FrAg<sub>2</sub>CuTe<sub>2</sub> (C2/m) by DFT-PBEsol → formation energy -0.2 eV per atom
Zn<sub>7</sub>BeSe<sub>7</sub>Te (P3m1) by DFT-HSE06 → formation energy -0.8 eV per atom
OsCo<sub>5</sub>Ga<sub>6</sub> (Immm) by DFT-PBEsol → formation energy -0.3 eV per atom
ZnNiO<sub>2</sub> (Pmmm) by DFT-PBEsol → formation energy -1.0 eV per atom
Ni<sub>6</sub>InGaN (P4<sub>2</sub>/mmc) by PET-OMat-S (machine-learned potential) → formation energy -0.2 eV per atom
HfTa<sub>3</sub>V<sub>4</sub> (P4/mmm) by BLYP (remark: doubtful: it includes the strain energy of another functional's geometry) → formation energy 0.1 eV per atom
SrLi<sub>4</sub>Ge<sub>3</sub> (P4/mmm) by MACE-MPA-0 (machine-learned potential) → formation energy -0.3 eV per atom
BaPb<sub>4</sub>S<sub>5</sub> (Immm) by DFT-HSE06 → formation energy -0.9 eV per atom
SrPtGa6 (P4/mmm) by MACE-MPA-0 (machine-learned potential) → formation energy -0.5 eV per atom
GeSe3 (P21/m) by rev-vdW-DF2 → formation energy -0.1 eV per atom
Y2Pt4InGa (P-3m1) by DFT-HSE06 (remark: doubtful: it includes the strain energy of another functional's geometry) → formation energy -1.2 eV per atom
MoIrRu3Ni3 (P-4m2) by MACE-MPA-0 (machine-learned potential) → formation energy 0.0 eV per atom
Ti<sub>2</sub>Nb<sub>2</sub>FeAl<sub>7</sub> (Imm2) by DFT-r2SCAN → formation energy -0.4 eV per atom
Mg2Sc2Pt3 (R-3m) by OFR2 (remark: doubtful: it includes the strain energy of another functional's geometry) → formation energy -1.0 eV per atom
Mg<sub>5</sub>Ag<sub>3</sub> (Cmmm) by DFT-r2SCAN → formation energy -0.2 eV per atom
MoMn<sub>3</sub>S<sub>4</sub> (P-43m) by SOGGA (remark: doubtful) → formation energy -0.5 eV per atom
Ag<sub>2</sub>FeCuP<sub>2</sub>O<sub>8</sub> (P-4) by DFT-HSE06 (remark: doubtful: it relaxed to a cell whose proportions differ from the given one's by over 8%) → formation energy -1.6 eV per atom
Cu<sub>2</sub>TiTe<sub>3</sub> (P2<sub>1</sub>/m) by HSE06+D3(BJ) (remark: doubtful: it includes the strain energy of another functional's geometry) → formation energy -0.4 eV per atom
Rb<sub>2</sub>SbSeCl<sub>5</sub> (I4mm) by DFT-r2SCAN → formation energy -1.4 eV per atom
ordered PbS<sub>0.5</sub>Se<sub>0.25</sub>Te<sub>0.25</sub> (P3m1) by DFT-PBEsol → formation energy -0.3 eV per atom
Y2Cr3Al (R-3m) by DFT-PBEsol → formation energy 0.2 eV per atom
Mo<sub>3</sub>Al<sub>4</sub> (I4/mmm) by SevenNet-l3i5 (machine-learned potential) → formation energy -0.2 eV per atom
CdSnAsP (P1) by SG4 (remark: doubtful: it includes the strain energy of another functional's geometry) → formation energy 0.0 eV per atom
Y<sub>2</sub>SbTe (Imma) by DFT-r2SCAN → formation energy -1.5 eV per atom